- PbO, sheet, +2.4% uniaxial strain in its plane, at right angles to a shortest lattice vector: PET-OMAD-S (machine-learned potential) strain-induced change in total energy 0.919 meV per atom, uniaxial stress as force per unit width (positive for tension) 0.368 N/m